## AgCu4In (#216), neutral vacancy on the copper sublattice, 24-atom cell, from the pure elements
DFT-r2SCAN results
formation energy E_f: 0.85 eV

## Ba3MgNbO9Ta (#156), neutral vacancy on the barium sublattice (site 2 of 3), 30-atom cell, from the pure elements
r2SCAN+D3(BJ) results
remark: doubtful: the cell isn't fully relaxed
formation energy E_f: 10.20 eV

## VMo2NbS8 (Cm), neutral S-on-Mo antisite (site 1 of 2), 24-atom cell, from the pure elements
vdW-DF-C09 results
remark: doubtful: it includes the strain energy of another functional's geometry
formation energy E_f: 4.28 eV

## La2O (#123), neutral hydrogen in an interstitial position, 24-atom cell, La-rich
DFT-HSE06 results
remark: doubtful: it includes the strain energy of another functional's geometry
formation energy E_f: -0.76 eV